In experiments on unstrained Sn (β-Sn, I41/amd), the highest zone-centre phonon is 132.5 cm⁻¹ (Γ5 mode, neutron scattering).
Task: estimate the PET-OMAD-S (machine-learned potential) result for white tin (elemental tin) (under biaxial strain of +2% in the (110) plane, other dimensions fixed) (remark: without LO-TO splitting).
Answer: highest Γ-point phonon frequency 120 cm^-1

Q: What does DFT-HSE06 give for BaCuGaSr (R3m)?
A: The electronic density of states near the Fermi level (within about 0.2 eV) is 0.654 states/eV per atom and the mean Fermi velocity ⟨v_F⟩ is 2.972 10⁵ m/s.

Q: What does DFT (LDA) give for HgNa2S4Si (I-42m) ([110] axis strained uniaxially by -4.5%)?
A: The volume per atom is 23 Å³ per atom.

Task: estimate the DFT-PBEsol result for AuSrZn3 (Fmm2).
Answer: electronic density of states near the Fermi level (within about 0.4 eV) 0.483 states/eV per atom

Task: estimate the DFT-PBEsol result for C4GeSi4Sn (I-4) ([001] axis strained uniaxially by +1.5%).
Answer: lowest zone-center optical phonon frequency (negative if imaginary) 169.7 cm^-1, orientation-averaged phonon thermal conductivity at 300 K 72.07 W/m·K, lattice thermal conductivity perpendicular to the c axis at 300 K 71.86 W/m·K, lattice thermal conductivity in the c direction at 300 K 72.49 W/m·K and isotropic average of the lattice thermal conductivity tensor at 300 K in the absence of isotopic disorder 79.71 W/m·K

Task: estimate the rMS-RPBEl result for Cl6Pb2V (C2/m).
Answer: reciprocal of the direction-averaged inverse hole effective mass 2.271 m_0 and max. atomic spin moment m_s 2.649 μ_B

Q: What does DFT-HSE06 give for Ag2In2TeS3 (C2)?
A: The calculated energy gap is 1.3 eV.

Task: estimate the PET-OMat-S (machine-learned potential) result for CdHg2ZnS4 (Cm) (-1.5% uniaxial strain along [100], other dimensions held) (remark: without LO-TO splitting).
Answer: highest Γ-point phonon frequency 302 cm^-1